First-principles data

Task: estimate the r²SCAN result for FeB-type hafnium monosilicide.
Answer: volumetric mass density 10.14 g/cm3, signed distance to the hull of all other phases (positive above) -84 meV atom⁻¹, cohesive energy per atom 6.37 eV per atom and D(EF) 0.19 per eV per atom
When it is measured, the density is 10.27 g/cm³ (FeB type).

Q: What does r²SCAN give for VGa2 (I41/amd)?
A: The volumetric mass density is 7.19 g/cm3, the signed distance to the hull of all other phases (positive above) is 104 meV atom⁻¹, the cohesive energy per atom is 3.62 eV per atom and the D(EF) is 0.38 per eV per atom.